Crystal	Symmetry	System	Theory	Remark	Result	expt.
As2SeTe2	R-3m	-	MS2	-	mean electron mass 0.07 electron masses	-
Sc4InN5 (scandium indium nitride)	I4/m	-1% biaxial strain parallel to (001)	r2SCAN	-	volume 11.6 Å³ per atom	-
RuCo2NiSi8 (ruthenium cobalt nickel silicide)	C2/m	-	SevenNet-0 (machine-learned potential)	-	shear modulus (Hill average) 14.44 GPa; Young's modulus (Hill average) 41.98 GPa; Poisson's ratio (Hill average) 0.453; longitudinal speed of sound in a polycrystal 5.748 km/s; transverse speed of sound in a polycrystal 1.678 km/s; elastic Debye temperature 238.9 K	-
Hf2TiSe6 (hafnium titanium selenide)	R-3	-	PBE+D3(BJ)	-	lattice constant a 6.314 Å; lattice constant c 18.00 Å; density 7.042 g/cm³; mean distance to the nearest neighbour 2.596 Å; shortest distance from Ti to its first shell of neighbours 2.580 Å; longest distance from Ti to its first shell of neighbours 2.580 Å	-
LiBiBr4 (lithium bismuth bromide)	C2/m	-	PBE+D3(BJ)	-	shear modulus (Hill average) 8.21 GPa; Young's modulus (Hill average) 20.84 GPa; Poisson's ratio (Hill average) 0.269	-
1T-HfS2	P-3m1	+1% biaxial strain in the (0001) plane	LDA	-	volume 21.1 Å³ per atom	-
Ag-In-Au-Sn compound AgInAu2Sn	P3m1	P = 6 GPa	PBE	-	volume 21.0 Å³ per atom	-
CdI2-type SnSe2	-	+3% axial strain along [1-100] at fixed cross-section	HSE06@PBE	-	theoretical smallest direct gap 1.177 eV	unstrained SnSe2 (CdI2 type, P-3m1): smallest direct gap 1.62 eV (single crystal, 300 K, forbidden direct transitions, optical absorption edge)
rhombohedral KNbO3	-	+1.6% biaxial strain in (0001), no Poisson relaxation	GW (G0W0 from PBE)	-	theoretical smallest direct gap 5.105 eV	-
GeSiO4	I-4	-1.2% biaxial strain parallel to (110)	PBEsol	-	energy relative to the unstrained cell 1.268 meV/atom; mean in-plane stress, positive in tension -0.866 GPa	-
Sn2Ge2SeTe3	Cm	[001] axis strained uniaxially by +0.8%	AM05	-	theoretical smallest direct gap 0.453 eV	-
CoNi3Si8 (cobalt nickel silicide)	P4/mmm	-	LDA	-	volume 12.6 Å³ per atom	-
La3NbO7 (lanthanum niobium oxide)	Cmcm	[100] axis strained uniaxially by -1.2%	PBEsol	-	hole mass (harmonic mean over directions) 2.224 m_e	-
Sn3SiGe4	P3m1	-	HSE06	doubtful: the step to a band edge, which was taken from another method's bands, may not hold here	theoretical band gap 0.33 eV	-
chalcopyrite CdSiAs2	-	-	optB88-vdW	without LO-TO splitting	top optical phonon 364 cm⁻¹	-
γ-Li2BeSiO4	-	-0.5% biaxial strain parallel to (001)	PBEsol	-	lattice constant a 6.825 Å; lattice constant b 6.886 Å; lattice constant c 6.141 Å; density 2.646 g/cm³; mean distance to the nearest neighbour 1.708 Å; shortest distance from Si to its first shell of neighbours 1.635 Å	unstrained Li2BeSiO4 (liberite, Pc): density 2.69 g/cm³ (measured specific gravity)